With DFT-r2SCAN, we obtain for LaNi2In2 (space group C2/m) a real part ε1 of the complex permittivity for 633 nm light of -0.76 and an ε″(633 nm) of 16.